Within vdW-DF-cx, willemite-II Si3N4 (I-43d) is found to have a calculated bandgap energy of 3.92 eV. As measured, Si3N4 (amorphous) has a band gap of 4.8 eV (photoelectron spectroscopy).